Simulation summary

Within r2SCAN, NiAs-type iron mononitride is found to have an absorption of a small sphere in water (400 to 700 nm) of 17 μm²/μm³ and an absorption of a small sphere in water (700 to 1350 nm) of 4.4 μm²/μm³.
S$_{2}$SnSr (P4/mmm) was studied in r2SCAN+rVV10, where its bulk modulus equals 58 GPa.
Within r2SCAN, Al$_{2}$CuIr$_{2}$MgTi$_{2}$ (P$\bar{4}$m2) is found to have an elastic constant (C11) of 311 GPa, an elastic constant (C12) of 67.8 GPa, an elastic constant (C13) of 150 GPa, an elastic constant (C33) of 220 GPa, an elastic constant (C44) of 115 GPa and an elastic constant (C66) of 34.1 GPa.
Within r2SCAN, Mg4Pd3Cu (R-3m) is found to have a calculated band gap of 0.00 eV.